$\mathrm{Ir_{Ta}}$ in KTaO$_{3}$ (KTO) in Pm$\bar{3}$m (on 1 of 7 sublattice sites) was studied in r2SCAN, where its net μ$_{spin}$ per cell equals 2 Bohr magnetons and its highest spin moment of any atom equals 1.070 Bohr magnetons.
Li substituting for Si in CsCl-type CoSi in Pm-3m (1 in 16) was studied in PBEsol+DMFT, where its largest long-lived d-shell local moment in the paramagnetic state equals 0.275 Bohr magnetons and its max. instantaneous d moment equals 1.322 Bohr magnetons.